Simulation summary

Within TASK on r2SCAN geometries, β-Ga2O3 (C2/m) with Ta on 8.33% of the Ga sites (3.2×10²¹ cm⁻³) (periodic array of neutral dopants, site beside 6 O, at the undoped r2SCAN lattice, no spin-orbit coupling) (remark: the same calculation in HSE06 missed its lab check; dopant states pin the Fermi level, so the carrier count is an estimate) is found to have a Fermi level above the valence band edge of 5.391 eV, a rise of the absorption edge of 1.343 eV, an optical effective mass of the electrons of 0.493 m_e and a unscreened plasma energy of 1.88 eV. Zr-doped In2O3 (Ia-3, 9.5×10²⁰ cm⁻³, 3.12% of In sites substituted) (periodic neutral impurity centers of point group 2, first coordination shell of 6 O, pristine r2SCAN lattice vectors, non-SOC calculation) was studied in HSE06 on r2SCAN geometries (remark: this method missed its lab check; another form is close in energy, and other methods may prefer it), where its Fermi level above the valence band edge equals 3.783 eV, its rise of the absorption edge equals 1.208 eV, its optical effective mass of the electrons equals 0.378 m_e and its unscreened plasma energy equals 1.87 eV.